Simulation summary

Task: estimate the ωB97M-V//ωB97X-D3(BJ) result for the gas-phase dissociation Zr(NMe2)4 → Zr(NMe2)3 + NMe2 (remark: not checked against measurements).
Answer: bond dissociation energy at 0 K 3.79 eV

Q: What does r2SCAN-D4//ωB97X-D3(BJ) give for the gas-phase dissociation Ni(EtCp) → Ni + EtCp (remark: not checked against measurements; an electronic state is unsure)?
A: The bond dissociation energy at 0 K is 2.64 eV.

Task: estimate the PBE0-D3(BJ)//ωB97X-D3(BJ) result for the gas-phase dissociation MoO2(OMe)2 → MoO(OMe)2 + O (remark: not checked against measurements; a ground state's spin is unsure).
Answer: bond dissociation energy at 0 K 6.56 eV

Q: What does PBE0-D3(BJ)//ωB97X-D3(BJ) give for bond scission in a free Pt(PF3)4 molecule to form Pt(PF3)3 and PF3 (remark: not checked against measurements)?
A: The bond dissociation energy at 0 K is 1.36 eV.

Task: estimate the CCSD(T)//ωB97X-D3(BJ) result for the SiF2Cl + I channel of gas-phase SiF2ClI dissociation (remark: not checked against measurements).
Answer: bond dissociation energy at 0 K 3.27 eV

Task: estimate the CCSD(T)//ωB97X-D3(BJ) result for bond scission in a free SnCl(NH2)3 molecule to form SnCl(NH2)2 and NH2 (remark: not checked against measurements).
Answer: bond dissociation energy at 0 K 3.16 eV

Q: What does CCSD(T)//ωB97X-D3(BJ) give for the gas-phase dissociation MgMeCl → MgMe + Cl (remark: not checked against measurements)?
A: The bond dissociation energy at 0 K is 4.92 eV.

Q: What does PBE0-D3(BJ)//ωB97X-D3(BJ) give for the gas-phase dissociation W(tBu)F5 → WF5 + tBu (remark: not checked against measurements)?
A: The bond dissociation energy at 0 K is 1.65 eV.